compound; functional; remark; thermochemical threshold energy at 0 K [eV]
gas-phase dissociative ionization e⁻ + SiCl2(OMe) → SiCl(OMe) + Cl⁺ + 2 e⁻; B2GP-PLYP-D3(BJ)//ωB97X-D3(BJ); not checked against measurements; 15.57
W(CO)(N2)⁻ formation through loss of neutral CO in DEA to gaseous W(CO)2(N2); PBE0-D3(BJ)//ωB97X-D3(BJ); not checked against measurements; 1.28